First-principles data

DFT (PBE) run on SiGe (Pmma), +2.4% uniaxial strain along [001] finished: energy relative to the unstrained structure = 4.067 meV atom⁻¹, longitudinal stress in uniaxial tension (+) or compression (−) = 2.568 GPa
PET-MAD-S 1.6 (machine-learned potential) run on Ga6AsSb5 (Cm), +2.25% shear strain between [001] and [010] finished: energy relative to the unstrained structure = 0.858 meV atom⁻¹, shear stress = 0.463 GPa
DFT (PBE) run on tetragonal SrC2 (I4/mmm), +3% uniaxial strain along [110], other dimensions held finished: energy relative to the unstrained structure = 3.113 meV atom⁻¹, longitudinal stress in uniaxial tension (+) or compression (−) = 2.277 GPa
PET-OMat-S (machine-learned potential) run on InScMn2O6 (P-3m1), -1.2% biaxial strain in the (0001) plane finished: energy relative to the unstrained structure = 2.922 meV atom⁻¹, average in-plane stress (tensile positive) = -3.347 GPa
PET-OMat-S (machine-learned potential) run on Ge3Si3N8 (P-6), +3.6% biaxial strain in the (0001) plane finished: energy relative to the unstrained structure = 40.09 meV atom⁻¹, average in-plane stress (tensile positive) = 14.61 GPa
revPBE+D3(BJ) run on Cu2InGaO4 (P2/m), -3% uniaxial strain along [100], other dimensions held finished: energy relative to the unstrained structure = 7.411 meV atom⁻¹, longitudinal stress in uniaxial tension (+) or compression (−) = -6.433 GPa
GFN1-xTB (tight binding) run on C, sheet, -3% uniaxial strain along a shortest lattice vector finished: energy relative to the unstrained structure = 26.78 meV atom⁻¹, uniaxial stress (tension positive) = -11.13 N/m
DFT (PBE) run on ZrSnS2Se2, nanosheet, +2% uniaxial strain along a shortest lattice vector, other dimensions held finished: energy relative to the unstrained structure = 3.188 meV atom⁻¹, uniaxial stress (tension positive) = 1.201 N/m
PET-OMat-S+D3(BJ) (machine-learned potential) run on manganese selenide (Pmc2_1), -1% uniaxial strain along [100] (remark: doubtful) finished: energy relative to the unstrained structure = 0.291 meV atom⁻¹, longitudinal stress in uniaxial tension (+) or compression (−) = -0.388 GPa
DFT (PBEsol) run on CsRbGe2Cl6 (Pm), -0.8% uniaxial strain along [100] finished: energy relative to the unstrained structure = 0.207 meV atom⁻¹, longitudinal stress in uniaxial tension (+) or compression (−) = -0.127 GPa
MACE-MPA-0 (machine-learned potential) run on BiRuO3 (R3c), +3% biaxial strain in the (0001) plane finished: energy relative to the unstrained structure = 15.13 meV atom⁻¹, average in-plane stress (tensile positive) = 6.375 GPa
AM05 run on NbNO (I41md), +3% biaxial strain in the (001) plane finished: energy relative to the unstrained structure = 26.10 meV atom⁻¹, average in-plane stress (tensile positive) = 10.57 GPa
PET-OMAD-S (machine-learned potential) run on PbBi2Se4, nanosheet, +3% uniaxial strain in its plane, at right angles to a shortest lattice vector finished: energy relative to the unstrained structure = 3.613 meV atom⁻¹, uniaxial stress (tension positive) = 1.834 N/m
PBE+D3 run on In2Ga2PSb3 (Amm2), +1.6% biaxial strain in the (001) plane finished: energy relative to the unstrained structure = 2.959 meV atom⁻¹, average in-plane stress (tensile positive) = 1.049 GPa
BKS (force field) run on SiO2 (C2/c), +1.5% uniaxial strain along [001] (remark: doubtful: it relaxed to a cell whose proportions differ from the given one's by over 8%) finished: energy relative to the unstrained structure = 0.715 meV atom⁻¹, longitudinal stress in uniaxial tension (+) or compression (−) = 1.142 GPa
DFT-LDA run on zirconium titanate (Cm), -0.8% uniaxial strain along [010] finished: energy relative to the unstrained structure = 0.451 meV atom⁻¹, longitudinal stress in uniaxial tension (+) or compression (−) = -1.407 GPa